First-principles data

Task: estimate the rev-vdW-DF2 result for SiH2Cl adsorbed on Si-terminated tetragonal MoSi2(112) precovered with 19.4 Mo per nm² (1.24 nm² cell) (remark: an adsorbed state may be short-lived).
Answer: smallest bond length between Si of the adsorbate and Mo of the surface 2.48 Å, smallest bond length between H of the adsorbate and Mo of the surface 1.88 Å, longest Si-H bond length in the adsorbate 1.67 Å and Si-Cl bond length of the adsorbed species 2.10 Å

Q: What does rev-vdW-DF2 give for SiHOH on the (110) surface of molybdenum?
A: The smallest bond length between Si of the adsorbate and Mo of the surface is 2.46 Å, the smallest bond length between H of the adsorbate and Mo of the surface is 1.84 Å, the O-H bond length of the adsorbed species is 0.97 Å, the O-Si bond length of the adsorbed species is 1.66 Å and the Si-H bond length of the adsorbed species is 1.70 Å.

Q: What does rev-vdW-DF2 give for SiF2CH3/Mo3Si(110) (Si-terminated)?
A: The smallest bond length between Si of the adsorbate and Mo of the surface is 2.57 Å, the C-H bond length of the adsorbed species is 1.10 Å, the C-Si bond length of the adsorbed species is 1.88 Å and the Si-F bond length of the adsorbed species is 1.63 Å.

Q: What does rev-vdW-DF2 give for SiBrCl2 adsorbed on Si-terminated Mo5Si3(110)?
A: The smallest bond length between Si of the adsorbate and Mo of the surface is 2.47 Å, the smallest bond length between Cl of the adsorbate and Mo of the surface is 2.63 Å, the longest Cl-Si bond length in the adsorbate is 2.18 Å and the Si-Br bond length of the adsorbed species is 2.28 Å.